Formula & Space group & System & Functional & Theoretical band gap [eV] \\
\hline
magnesium cadmium oxide (Mg₂CdO₃) & P4₂/mmc & at the lattice parameters of Mg₂ZnO₃ & HSE06 hybrid DFT & 2.89 \\
TaMnIrAl intermetallic & F4̄3m & - & HISS & 1.33 \\